Relaxed structures from a DFT study of these cases:
- N on Si's site with added H near the interface of SiO2 on Si(001) (model 3)
- N on Si's site near the interface of SiO2 on Si(001) (model 3)

They can include metastable forms and reference structures, such as a clean host or a free molecule. Learned potentials proposed many of the starting structures, and made any amorphous part.

A periodic cell (H7NO69Si132, charge +1, net moment 1 μB), relaxed in r2SCAN:
209
Lattice="10.8886 0 0 0 10.8886 0 0.5359 0.1607 30.0152" pbc="T T T"
O 8.304 2.661 0.24
O 2.789 8.159 0.154
Si 4.378 4.072 0.602
Si 1.635 7.062 0.586
Si 3.917 9.28 0.601
Si 1.271 1.245 0.693
Si 7.427 7.34 0.738
Si 9.115 9.069 0.704
Si 7.226 1.523 0.752
Si 9.423 3.739 0.796
Si 2.793 5.368 1.842
Si 8.294 5.478 1.947
Si 5.553 8.164 1.931
Si 5.64 2.726 2.043
Si 0.054 8.167 1.957
Si 2.808 10.882 1.962
Si 8.27 10.796 2.091
Si 10.914 2.578 2.158
Si 4.188 6.721 3.245
Si 4.196 1.341 3.324
Si 1.457 4.044 3.313
Si 1.423 9.525 3.326
Si 6.948 4.121 3.375
Si 9.674 6.747 3.366
Si 6.808 9.516 3.403
Si 9.599 1.23 3.494
Si 2.81 8.103 4.635
Si 2.813 2.687 4.699
Si 0.117 5.382 4.737
Si 5.516 5.42 4.715
Si 8.232 8.109 4.704
Si 8.248 2.689 4.753
Si 0.102 10.797 4.81
Si 5.49 10.876 4.77
Si 1.453 1.321 6.093
Si 6.873 1.341 6.106
Si 4.166 4.049 6.071
Si 9.63 4.02 6.098
Si 1.471 6.766 6.061
Si 6.87 6.759 6.091
Si 9.585 9.448 6.105
Si 4.126 9.462 6.064
Si 8.233 5.368 7.447
Si 10.964 8.09 7.444
Si 5.512 2.693 7.46
Si 10.965 2.651 7.483
Si 2.807 5.405 7.454
Si 5.49 8.118 7.459
Si 2.779 10.817 7.456
Si 8.232 10.84 7.463
Si 4.15 1.31 8.776
Si 1.445 4.029 8.803
Si 6.881 4.016 8.844
Si 9.595 6.729 8.785
Si 1.401 9.466 8.822
Si 6.856 9.479 8.809
Si 9.591 1.289 8.855
Si 4.135 6.763 8.855
Si 8.23 8.09 10.141
Si 8.212 2.627 10.244
Si 2.805 2.655 10.155
Si 5.526 5.395 10.199
Si 10.943 5.368 10.15
Si 2.732 8.121 10.231
Si 10.938 10.797 10.231
Si 5.484 10.852 10.154
Si 1.457 1.298 11.522
Si 4.167 4.002 11.523
Si 9.61 4.027 11.539
Si 6.892 6.768 11.547
Si 4.11 9.544 11.529
Si 6.818 1.238 11.6
Si 1.336 6.721 11.566
Si 9.55 9.401 11.565
Si 2.773 5.361 12.835
Si 5.495 8.184 12.827
Si 10.988 2.648 12.86
Si 8.253 5.385 12.918
Si 8.121 10.659 12.948
Si 5.477 2.645 12.956
Si 10.791 7.988 13.001
Si 2.776 10.875 12.974
Si 9.542 1.236 14.061
Si 4.151 6.786 14.083
Si 1.454 4.024 14.231
Si 6.883 4.035 14.24
Si 1.38 9.372 14.171
Si 4.127 1.361 14.417
Si 9.396 6.681 14.54
Si 6.749 9.336 14.46
Si 5.787 5.761 15.413
Si 10.866 10.742 15.406
Si 8.359 2.657 15.483
Si 2.84 8.125 15.509
Si 11.022 5.357 15.643
Si 3.023 3.03 15.726
Si 5.532 10.908 15.761
Si 7.407 7.451 16.004
O 1.064 0.874 16.091
H 8.719 8.779 16.37
Si 10.056 3.598 16.824
Si 4.234 4.735 16.797
Si 7.252 1.23 16.944
Si 1.753 6.576 16.87
Si 4.211 9.377 16.945
Si 9.435 9.89 17.08
Si 0.832 2.002 17.239
O 2.326 2.653 17.215
O 3.007 5.655 17.39
O 8.331 0.115 17.511
N 7.123 7.488 17.854
H 3.326 10.078 17.924
O 4.948 4.031 18.062
O 6.846 2.207 18.187
H 9.583 3.944 18.181
O 1.055 7.259 18.171
Si 5.747 8.392 18.429
O 10.092 9.171 18.375
O 0.358 1.176 18.546
O 7.41 4.837 18.625
Si 6.327 3.626 18.78
O 9.487 6.602 18.811
Si 7.882 6.359 19.007
Si 10.633 7.747 18.965
O 6.135 9.809 19.194
O 5.042 7.455 19.58
Si 10.99 1.212 20.143
O 5.939 3.362 20.313
O 4.849 0.932 20.547
O 9.401 1.174 20.513
O 11.084 8.071 20.483
O 0.77 2.581 20.644
O 7.652 6.497 20.623
Si 5.726 10.468 20.627
O 0.754 10.738 20.747
O 3.36 3.018 20.922
Si 4.851 2.459 21.107
Si 4.654 7.74 21.14
O 1.661 4.97 21.374
O 3.133 7.261 21.407
O 4.872 9.328 21.417
Si 10.972 9.409 21.399
O 7.09 10.893 21.363
Si 1.888 3.351 21.515
Si 8.65 0.234 21.616
O 9.386 9.682 21.609
Si 7.09 6.24 22.14
O 5.611 6.893 22.128
Si 2.42 6.086 22.268
O 5.344 2.576 22.648
O 7.038 4.676 22.594
O 0.794 9.168 22.815
O 1.67 2.797 23.014
O 8.814 0.913 23.063
O 3.563 5.262 23.07
O 7.946 7.022 23.273
O 1.454 6.718 23.393
Si 6.292 3.562 23.525
H 2.099 3.225 23.762
Si 0.776 8.058 23.981
O 7.304 2.614 24.359
O 10.182 7.682 24.433
Si 8.113 1.216 24.476
O 5.393 4.348 24.625
Si 3.975 5.111 24.617
Si 8.676 7.232 24.701
O 7.156 10.849 24.909
O 2.788 4.2 25.27
O 4.077 6.548 25.335
O 1.547 8.65 25.252
O 9.319 1.405 25.538
O 8.672 5.821 25.523
O 8.008 8.414 25.599
O 5.474 8.797 25.691
Si 6.901 9.564 25.877
H 2.927 10.639 25.996
O 0.774 2.675 26.101
Si 4.59 7.636 26.417
Si 2.236 9.439 26.475
Si 10.184 2.217 26.619
Si 2.05 3.554 26.555
O 9.388 3.595 26.964
Si 8.968 5.167 26.974
O 3.322 8.384 27.102
O 3.119 2.597 27.296
O 5.301 4.119 27.405
O 6.931 10.152 27.4
O 1.628 4.754 27.549
O 5.457 6.805 27.522
O 1.116 9.9 27.563
O 5.365 1.408 27.725
O 10.182 6.015 27.672
O 10.408 1.178 27.859
O 7.624 5.294 27.861
Si 4.564 2.787 27.981
Si 6.038 5.404 28.09
Si 6.142 0.188 28.463
Si 0.573 5.491 28.52
Si 11.034 10.732 28.551
O 9.9 9.725 29.154
O 1.37 6.682 29.273
H 7.662 7.267 29.324
O 5.088 10.148 29.283
O 7.197 0.879 29.472
O 4.392 3.076 29.573
O 10.896 4.413 29.584
H 2.33 2.342 29.71
O 5.748 5.319 29.698
O 0.944 0.28 29.892

A periodic cell (H7NO69Si132), relaxed in r2SCAN:
209
Lattice="10.8886 0 0 0 10.8886 0 0.5359 0.1607 30.0152" pbc="T T T"
O 2.811 8.213 0.15
O 8.319 2.723 0.238
Si 1.663 7.122 0.614
Si 3.927 9.338 0.62
Si 1.285 1.279 0.709
Si 4.381 4.11 0.654
Si 7.445 7.386 0.745
Si 9.137 9.097 0.728
Si 7.248 1.586 0.775
Si 9.436 3.78 0.841
Si 2.805 5.421 1.847
Si 8.312 5.528 1.945
Si 5.571 8.219 1.916
Si 2.831 0.048 1.968
Si 0.082 8.217 1.963
Si 5.667 2.776 2.058
Si 8.297 10.849 2.072
Si 0.041 2.613 2.167
Si 4.213 6.777 3.238
Si 4.221 1.392 3.323
Si 1.473 4.093 3.305
Si 1.446 9.581 3.332
Si 6.975 4.179 3.38
Si 9.7 6.794 3.355
Si 6.83 9.574 3.379
Si 9.621 1.266 3.5
Si 2.84 8.16 4.609
Si 5.523 0.04 4.743
Si 2.841 2.747 4.668
Si 8.28 2.743 4.728
Si 0.143 5.435 4.712
Si 5.543 5.481 4.691
Si 8.258 8.169 4.655
Si 0.129 10.851 4.797
Si 4.192 4.109 6.036
Si 1.499 6.822 6.028
Si 6.908 6.83 6.048
Si 4.161 9.519 6.034
Si 1.486 1.385 6.059
Si 6.901 1.4 6.075
Si 9.662 4.078 6.069
Si 9.603 9.494 6.067
Si 11.008 2.719 7.43
Si 5.539 2.758 7.405
Si 8.27 5.444 7.384
Si 2.84 5.464 7.402
Si 10.986 8.146 7.386
Si 5.538 8.183 7.408
Si 2.818 10.888 7.396
Si 8.263 10.893 7.404
Si 4.177 1.384 8.725
Si 9.634 6.787 8.74
Si 1.432 9.533 8.734
Si 9.632 1.344 8.773
Si 1.489 4.089 8.758
Si 6.915 4.098 8.761
Si 4.183 6.822 8.783
Si 6.889 9.553 8.767
Si 2.846 2.724 10.113
Si 8.252 2.703 10.108
Si 5.556 5.449 10.124
Si 10.994 5.429 10.088
Si 2.776 8.193 10.104
Si 8.273 8.162 10.074
Si 5.508 10.935 10.091
Si 11.001 10.879 10.134
Si 9.656 4.044 11.425
Si 4.095 9.625 11.429
Si 1.499 1.36 11.478
Si 6.85 1.379 11.479
Si 4.216 4.064 11.487
Si 1.44 6.789 11.455
Si 6.911 6.836 11.454
Si 9.63 9.488 11.454
Si 8.289 5.399 12.739
Si 5.469 8.263 12.683
Si 8.204 10.837 12.733
Si 11.027 2.706 12.799
Si 2.847 5.452 12.78
Si 10.95 8.099 12.839
Si 5.529 2.722 12.931
Si 2.809 10.942 12.94
Si 9.577 1.306 14.013
Si 1.514 4.092 14.144
Si 4.197 6.893 14.063
Si 6.785 9.561 14.112
Si 6.931 4.159 14.188
Si 9.56 6.72 14.183
Si 1.43 9.46 14.185
Si 4.191 1.391 14.404
Si 7.696 7.737 15.276
Si 8.379 2.746 15.41
Si 5.91 5.947 15.381
Si 10.746 10.699 15.392
Si 11.052 5.43 15.512
Si 2.909 8.212 15.551
Si 3.055 3.087 15.662
Si 5.636 10.905 15.73
O 0.878 0.8 16.222
Si 10.065 3.705 16.74
Si 4.267 4.847 16.744
Si 1.724 6.641 16.818
N 8.219 8.454 16.768
Si 7.295 1.337 16.903
Si 4.522 9.234 16.993
O 2.304 2.66 17.102
Si 9.252 9.817 17.054
Si 0.788 2.057 17.237
O 2.989 5.712 17.324
H 8.561 7.722 17.383
O 8.383 0.245 17.491
O 4.939 4.143 18.037
O 6.859 2.337 18.133
H 9.537 4.155 18.051
O 0.895 7.184 18.124
H 3.717 9.923 18.052
O 10.132 9.279 18.334
O 0.379 1.39 18.648
Si 5.956 8.159 18.707
Si 6.279 3.697 18.804
O 7.314 4.965 18.811
O 9.254 6.841 18.906
Si 10.566 7.834 18.956
Si 7.703 6.47 19.35
O 6.287 9.637 19.406
O 4.836 7.448 19.705
Si 10.949 1.258 20.215
O 5.839 3.333 20.305
O 11.092 8.12 20.455
O 4.887 0.856 20.551
O 9.352 1.155 20.553
Si 5.761 10.396 20.752
O 0.732 10.769 20.775
O 0.665 2.587 20.872
O 3.296 2.89 20.971
O 7.755 6.42 20.975
Si 4.813 2.381 21.12
Si 4.554 7.732 21.276
Si 10.98 9.423 21.418
O 1.669 4.929 21.465
O 7.078 10.882 21.541
Si 1.874 3.309 21.642
O 3.031 7.299 21.586
O 4.858 9.307 21.564
Si 8.654 0.227 21.698
O 9.395 9.675 21.668
O 5.517 6.832 22.209
Si 2.363 6.06 22.386
Si 6.989 6.199 22.384
O 5.317 2.498 22.659
O 6.958 4.624 22.766
O 0.825 9.127 22.816
O 8.879 0.923 23.131
O 1.738 2.787 23.158
O 3.538 5.255 23.157
O 1.354 6.649 23.497
Si 6.214 3.454 23.613
O 7.697 7.03 23.568
H 2.126 3.267 23.897
Si 0.708 8.041 24.004
O 7.239 2.513 24.43
O 10.067 7.746 24.355
Si 8.142 1.175 24.539
O 5.288 4.194 24.717
Si 3.95 5.086 24.699
Si 8.642 7.237 24.854
O 7.245 10.76 24.939
O 2.714 4.249 25.338
O 1.438 8.61 25.308
O 4.146 6.528 25.384
O 9.318 1.426 25.613
O 8.762 5.8 25.605
O 5.514 8.796 25.736
O 8.054 8.378 25.849
H 2.889 10.603 25.893
Si 6.939 9.548 25.978
O 0.756 2.696 26.184
Si 4.609 7.65 26.457
Si 2.208 9.436 26.462
Si 2.027 3.579 26.636
Si 10.175 2.229 26.708
O 9.38 3.598 27.077
Si 8.987 5.172 27.076
O 3.313 8.397 27.077
O 3.125 2.628 27.332
O 5.28 4.188 27.452
O 6.931 10.21 27.458
O 1.636 4.789 27.62
O 5.457 6.859 27.598
O 1.147 9.952 27.575
O 5.382 1.478 27.735
O 10.184 6.038 27.768
O 10.407 1.187 27.931
O 7.617 5.329 27.905
Si 4.566 2.841 28.023
Si 6.035 5.452 28.156
Si 6.138 0.261 28.502
Si 0.596 5.535 28.597
Si 11.058 10.739 28.595
O 9.931 9.714 29.163
O 1.392 6.749 29.297
H 7.693 7.324 29.325
O 5.067 10.228 29.296
O 7.198 0.951 29.495
O 4.394 3.117 29.611
H 2.312 2.355 29.691
O 10.951 4.448 29.655
O 5.762 5.358 29.756
O 0.968 0.28 29.932

A periodic cell (H7NO69Si132, charge -1, net moment 1 μB), relaxed in r2SCAN:
209
Lattice="10.8886 0 0 0 10.8886 0 0.5359 0.1607 30.0152" pbc="T T T"
O 2.812 8.193 0.146
O 8.32 2.704 0.239
Si 1.666 7.106 0.632
Si 3.93 9.313 0.631
Si 1.284 1.258 0.713
Si 4.373 4.091 0.664
Si 9.133 9.076 0.739
Si 7.247 1.57 0.784
Si 7.445 7.367 0.761
Si 9.439 3.754 0.858
Si 2.803 5.403 1.858
Si 5.57 8.2 1.929
Si 2.832 0.028 1.968
Si 8.318 5.508 1.953
Si 0.079 8.202 1.97
Si 5.665 2.76 2.061
Si 8.292 10.829 2.077
Si 0.04 2.583 2.178
Si 4.21 6.759 3.249
Si 4.218 1.376 3.326
Si 1.471 4.071 3.312
Si 1.443 9.565 3.335
Si 6.973 4.164 3.385
Si 9.701 6.779 3.364
Si 6.827 9.558 3.389
Si 9.613 1.242 3.511
Si 2.835 8.144 4.604
Si 5.516 0.026 4.742
Si 2.841 2.73 4.669
Si 8.274 2.727 4.725
Si 0.142 5.414 4.711
Si 5.543 5.466 4.694
Si 8.259 8.155 4.653
Si 0.126 10.829 4.799
Si 4.192 4.092 6.038
Si 1.499 6.804 6.025
Si 6.909 6.818 6.05
Si 4.15 9.505 6.028
Si 1.483 1.369 6.056
Si 6.895 1.385 6.073
Si 9.658 4.059 6.064
Si 9.6 9.475 6.072
Si 5.539 2.743 7.399
Si 11.002 2.702 7.415
Si 2.841 5.449 7.392
Si 8.273 5.426 7.374
Si 10.986 8.126 7.379
Si 5.528 8.174 7.388
Si 2.813 10.873 7.387
Si 8.257 10.881 7.395
Si 4.171 1.37 8.715
Si 1.483 4.073 8.738
Si 9.635 6.767 8.734
Si 1.428 9.517 8.726
Si 6.873 9.54 8.749
Si 9.623 1.339 8.763
Si 6.92 4.082 8.753
Si 4.185 6.812 8.769
Si 8.249 8.137 10.037
Si 2.837 2.715 10.089
Si 8.26 2.703 10.108
Si 5.564 5.441 10.1
Si 10.997 5.404 10.072
Si 2.783 8.182 10.084
Si 5.505 10.929 10.073
Si 10.978 10.86 10.106
Si 1.477 1.348 11.435
Si 9.661 4.048 11.442
Si 4.213 4.065 11.45
Si 1.452 6.767 11.427
Si 9.582 9.474 11.41
Si 4.11 9.607 11.413
Si 6.846 1.377 11.464
Si 6.922 6.808 11.45
Si 10.902 8.067 12.744
Si 5.495 8.242 12.661
Si 8.181 10.818 12.721
Si 11.033 2.691 12.789
Si 8.303 5.404 12.775
Si 2.872 5.45 12.762
Si 5.527 2.743 12.888
Si 2.789 10.929 12.872
Si 9.561 1.29 13.99
Si 1.351 9.442 14.04
Si 1.543 4.081 14.122
Si 4.223 6.901 14.054
Si 6.792 9.515 14.12
Si 6.932 4.145 14.2
Si 9.586 6.751 14.21
Si 4.159 1.405 14.308
Si 10.692 10.617 15.314
Si 8.321 2.656 15.421
Si 5.934 5.96 15.394
Si 7.849 7.852 15.416
Si 2.756 8.181 15.397
Si 11.063 5.388 15.492
Si 3.074 3.058 15.639
Si 5.524 10.88 15.616
O 0.809 0.611 16.278
Si 10.063 3.623 16.652
Si 4.353 4.797 16.741
Si 9.072 9.498 16.739
Si 7.209 1.148 16.845
Si 1.768 6.566 16.788
Si 4.054 9.479 16.831
O 2.288 2.544 17.033
Si 0.76 1.969 17.156
O 3.058 5.666 17.299
O 8.197 10.786 17.313
O 4.792 8.291 17.728
H 3.234 10.325 17.743
H 7.146 7.253 17.762
H 9.63 4.013 18.01
O 5.091 4.117 18.029
O 9.849 8.856 18.033
O 1.022 7.157 18.124
O 6.797 2.067 18.155
O 11.203 1.449 18.621
Si 6.329 3.468 18.838
N 6.967 7.211 18.769
Si 10.55 7.638 18.845
O 7.539 4.55 18.992
O 9.518 6.384 18.963
Si 5.624 8.197 19.118
Si 8.004 6.046 19.464
O 5.962 9.783 19.474
Si 10.871 1.348 20.178
O 5.779 3.135 20.315
O 10.979 8.203 20.306
O 9.273 1.276 20.53
O 0.616 10.835 20.722
O 4.59 0.805 20.819
O 0.597 2.672 20.838
Si 5.621 10.459 20.911
O 3.219 2.999 21.012
O 8.02 6.142 21.078
Si 4.681 2.376 21.217
Si 4.738 7.739 21.237
Si 10.839 9.47 21.296
O 3.199 7.242 21.436
O 6.983 0.186 21.512
O 1.623 5.025 21.462
O 9.253 9.746 21.539
Si 1.778 3.401 21.641
Si 8.571 0.325 21.651
O 4.965 9.267 21.824
O 5.669 6.699 22.07
Si 2.439 6.12 22.326
Si 7.116 6.071 22.408
O 5.197 2.541 22.744
O 0.661 9.163 22.704
O 7.007 4.522 22.86
O 8.846 0.947 23.115
O 3.554 5.266 23.137
O 1.588 2.887 23.154
O 1.491 6.809 23.43
O 7.752 6.977 23.581
Si 6.169 3.416 23.692
H 2.002 3.343 23.895
Si 0.718 8.131 23.937
O 10.134 7.697 24.393
Si 8.13 1.14 24.546
O 7.147 2.423 24.501
Si 3.922 5.095 24.693
O 5.266 4.215 24.77
Si 8.693 7.198 24.871
O 7.289 10.686 24.926
O 1.469 8.813 25.176
O 2.672 4.265 25.319
O 4.115 6.54 25.364
O 9.318 1.424 25.599
O 8.809 5.76 25.612
O 5.53 8.766 25.752
O 8.079 8.331 25.861
Si 6.963 9.504 25.992
H 2.942 10.687 25.992
O 0.744 2.692 26.194
Si 2.211 9.498 26.439
Si 4.585 7.641 26.455
Si 2.018 3.579 26.633
Si 10.163 2.214 26.716
O 3.273 8.399 27.026
O 9.36 3.573 27.102
Si 8.987 5.152 27.1
O 3.132 2.63 27.304
O 5.295 4.158 27.459
O 1.113 9.939 27.545
O 6.945 10.199 27.454
O 1.633 4.783 27.623
O 5.403 6.831 27.602
O 5.363 1.446 27.743
O 10.179 6.014 27.8
O 10.387 1.163 27.928
O 7.6 5.346 27.888
Si 4.563 2.82 28.028
Si 6.02 5.438 28.163
Si 6.141 0.238 28.51
Si 0.598 5.514 28.622
Si 11.046 10.719 28.595
O 9.927 9.694 29.167
O 1.395 6.728 29.311
H 7.685 7.308 29.341
O 5.081 10.188 29.295
O 7.197 0.943 29.492
O 4.378 3.106 29.61
H 2.303 2.341 29.696
O 10.961 4.414 29.666
O 5.757 5.339 29.759
O 0.978 0.262 29.912

A periodic cell (H7NO69Si132, charge -2), relaxed in r2SCAN:
209
Lattice="10.8886 0 0 0 10.8886 0 0.5359 0.1607 30.0152" pbc="T T T"
O 2.821 8.207 0.137
O 8.329 2.725 0.236
Si 1.668 7.121 0.611
Si 3.935 9.33 0.629
Si 1.292 1.287 0.722
Si 4.395 4.121 0.663
Si 9.145 9.104 0.74
Si 7.255 1.59 0.777
Si 9.446 3.78 0.847
Si 7.463 7.386 0.764
Si 2.817 5.426 1.85
Si 5.584 8.22 1.926
Si 2.84 0.043 1.97
Si 8.336 5.527 1.96
Si 0.096 8.221 1.962
Si 5.684 2.784 2.061
Si 8.305 10.854 2.076
Si 0.053 2.618 2.177
Si 4.23 6.774 3.247
Si 4.239 1.392 3.324
Si 1.496 4.092 3.315
Si 1.464 9.574 3.34
Si 6.996 4.176 3.392
Si 9.728 6.798 3.363
Si 6.85 9.575 3.388
Si 9.634 1.266 3.508
Si 2.865 8.158 4.615
Si 5.543 0.043 4.747
Si 2.867 2.746 4.673
Si 8.302 2.744 4.737
Si 0.17 5.436 4.72
Si 5.563 5.478 4.697
Si 8.294 8.18 4.652
Si 0.15 10.849 4.798
Si 1.534 6.817 6.042
Si 6.944 6.834 6.039
Si 4.189 9.515 6.04
Si 1.513 1.38 6.062
Si 6.928 1.397 6.087
Si 4.221 4.101 6.053
Si 9.69 4.076 6.076
Si 9.638 9.495 6.087
Si 0.15 2.717 7.431
Si 5.573 2.752 7.422
Si 8.301 5.449 7.381
Si 2.876 5.46 7.418
Si 0.139 8.145 7.404
Si 5.579 8.181 7.399
Si 2.849 10.884 7.398
Si 8.298 10.899 7.423
Si 4.211 1.365 8.736
Si 9.667 6.781 8.746
Si 9.669 1.359 8.795
Si 1.517 4.08 8.768
Si 6.959 4.103 8.765
Si 4.238 6.824 8.781
Si 1.485 9.528 8.759
Si 6.927 9.538 8.771
Si 2.881 2.714 10.117
Si 8.303 2.742 10.135
Si 11.023 5.42 10.097
Si 5.608 5.454 10.134
Si 2.862 8.193 10.12
Si 8.312 8.153 10.086
Si 5.549 10.914 10.097
Si 11.032 10.873 10.142
Si 1.504 6.776 11.429
Si 1.535 1.349 11.485
Si 6.891 1.383 11.455
Si 4.257 4.062 11.477
Si 9.691 4.086 11.502
Si 6.971 6.821 11.492
Si 9.662 9.483 11.468
Si 4.197 9.59 11.491
Si 8.225 10.841 12.731
Si 11.069 2.7 12.822
Si 2.877 5.43 12.773
Si 11.016 8.082 12.806
Si 5.591 8.229 12.777
Si 5.567 2.71 12.899
Si 8.342 5.461 12.864
Si 2.857 10.92 12.934
Si 9.617 1.279 14.008
Si 4.231 6.844 14.064
Si 1.567 4.071 14.175
Si 6.971 4.089 14.198
Si 1.473 9.425 14.152
Si 6.941 9.538 14.196
Si 9.663 6.836 14.274
Si 4.218 1.397 14.369
Si 8.403 2.674 15.437
Si 5.749 5.691 15.396
Si 10.84 10.701 15.371
Si 11.109 5.423 15.531
Si 2.922 8.159 15.512
Si 8.202 8.142 15.568
Si 3.068 3.014 15.714
Si 5.64 10.9 15.653
H 6.804 6.771 15.848
O 0.999 0.857 16.106
Si 10.089 3.687 16.718
Si 4.261 4.688 16.828
Si 7.298 1.215 16.896
Si 1.804 6.585 16.852
Si 4.372 9.373 16.913
Si 9.317 9.711 16.867
Si 0.796 2.033 17.198
O 2.318 2.623 17.175
O 3.031 5.629 17.387
O 8.339 10.933 17.41
H 3.45 10.211 17.742
O 5.009 4.04 18.112
H 9.592 4.084 18.052
O 6.875 2.168 18.166
O 1.04 7.19 18.158
O 10.028 9.045 18.183
N 6.999 7.426 18.5
O 11.201 1.304 18.564
Si 5.683 8.372 18.631
Si 6.361 3.556 18.852
O 7.474 4.721 18.894
O 9.498 6.504 18.935
Si 10.582 7.695 18.9
Si 7.887 6.295 19.274
O 5.96 9.871 19.342
O 4.547 7.688 19.641
Si 10.927 1.284 20.146
O 5.892 3.173 20.353
O 11.047 8.157 20.396
O 9.339 1.236 20.535
O 0.693 2.636 20.718
O 4.657 0.848 20.799
Si 5.646 10.455 20.801
O 0.69 10.806 20.752
O 7.906 6.297 20.94
O 3.295 3.055 20.972
Si 4.752 2.412 21.196
Si 4.534 7.761 21.241
Si 10.917 9.447 21.349
O 1.612 5.013 21.45
O 7.028 10.996 21.452
Si 8.603 0.289 21.638
Si 1.828 3.39 21.569
O 9.337 9.735 21.609
O 3.026 7.37 21.696
O 4.96 9.273 21.698
O 5.533 6.712 21.972
Si 7.021 6.152 22.259
Si 2.324 6.109 22.403
O 5.208 2.579 22.75
O 6.981 4.597 22.75
O 0.748 9.146 22.765
O 8.814 0.954 23.1
O 1.619 2.838 23.075
O 3.48 5.265 23.169
O 1.297 6.674 23.518
O 7.607 7.017 23.513
Si 6.194 3.502 23.635
H 2.069 3.262 23.812
Si 0.63 8.078 23.961
O 9.983 7.786 24.292
Si 8.1 1.193 24.517
O 7.189 2.528 24.46
O 5.316 4.311 24.737
Si 3.925 5.112 24.698
Si 8.566 7.241 24.781
O 7.209 10.773 24.927
O 2.729 4.214 25.34
O 1.337 8.664 25.28
O 4.061 6.563 25.384
O 9.293 1.438 25.585
O 8.751 5.821 25.562
O 7.976 8.365 25.801
O 5.449 8.831 25.754
H 2.841 10.618 25.849
Si 6.893 9.56 25.96
O 0.737 2.694 26.181
Si 2.141 9.466 26.425
Si 4.542 7.674 26.455
Si 2.01 3.577 26.632
Si 10.141 2.243 26.686
O 9.351 3.621 27.038
Si 8.961 5.199 27.037
O 3.235 8.422 27.055
O 3.093 2.63 27.366
O 6.92 10.223 27.442
O 5.248 4.189 27.452
O 1.104 10.002 27.55
O 1.605 4.806 27.587
O 5.386 6.867 27.591
O 5.358 1.478 27.744
O 7.578 5.366 27.846
O 10.158 6.046 27.758
O 10.353 1.211 27.923
Si 4.545 2.842 28.038
Si 6.001 5.467 28.137
Si 6.136 0.265 28.504
Si 0.575 5.543 28.586
Si 11.028 10.775 28.592
O 9.924 9.735 29.17
O 1.386 6.745 29.292
H 7.713 7.308 29.345
O 5.081 10.22 29.301
O 7.2 0.966 29.485
O 4.402 3.122 29.625
O 10.941 4.447 29.639
H 2.332 2.373 29.721
O 5.763 5.365 29.74
O 0.958 0.323 29.909
